Simulation summary

r2SCAN meta-GGA run on MnAlSi (Pnma), (210) surface, no spin finished: E_vac − E_F = 4.32 eV